First-principles data

Calculations on Re3Pt4 in No. 176 with r2SCAN yield a cell volume per atom of 14.9 Å³ per atom.

With r2SCAN+rVV10, we obtain for Ba4Y2O5 in No. 123 a cell volume per atom of 27.2 Å³ per atom.

Calculations on Ti2PdPb in No. 129 with r2SCAN yield a cell volume per atom of 20.2 Å³ per atom.

With r2SCAN+U, we obtain for MgTi2O4 in No. 88 a cell volume per atom of 11.2 Å³ per atom.

With r2SCAN+rVV10, we obtain for CuGaTeS in No. 24 a cell volume per atom of 22.4 Å³ per atom.

Calculations on Fe2Co9Ru in No. 164 with r2SCAN yield a cell volume per atom of 11.4 Å³ per atom.

Calculations on MnIn11W12O48 in No. 65 with r2SCAN+U yield a cell volume per atom of 12.0 Å³ per atom.

Calculations on Ag16Cd7TcSi8Te8Se24 in No. 8 with r2SCAN yield a cell volume per atom of 27.0 Å³ per atom.